vdW-DF3-opt2 gives ordered In0.25Al0.75P [Amm2, no. 38] a V/N of 21.8 Å³/atom.

PET-MAD-S 1.6 (machine-learned potential) gives ordered GaP0.8Sb0.2 [R3m, no. 160] (remark: without LO-TO splitting) an ω_max(Γ) of 383 1/cm.

DFT-LDA predicts that In2CO [I-42d, no. 122] has a DOS near EF (about ±0.2 eV) of 0.142 states/eV per atom.

r2SCAN+D3(BJ) predicts that LiRhS2 [P-3m1] (+4.5% shear strain between [0001] and [1-100]) has a calculated band gap of 0.99 eV.

DFT-LDA predicts that ordered AlAs0.5Sb0.5 [Pmn21, no. 31] (under an applied pressure of 4.5 GPa) has a calculated band gap of 0.65 eV.

r2SCAN+SOC gives Nb2WVC4 [Cm, no. 8] a V/N of 10.7 Å³/atom.

r2SCAN meta-GGA predicts that GaSc2In3N6 [P3m1, no. 156] has a theoretical density of 6.977 g/cm³, a nearest-neighbor distance averaged over all atoms of 2.252 Å, a length of lattice vector a of 3.221 Å, a c of 15.58 Å and a mean distance between the gallium site and the 6 closest atoms of 2.196 Å.

GGA-PBEsol predicts that ScGaAl2N4 [Cmmm] (-1.2% uniaxial strain along [100]) has an E(ε) − E(0) of 1.726 meV atom⁻¹ and a σ_uniaxial (tensile > 0) of -4.901 GPa.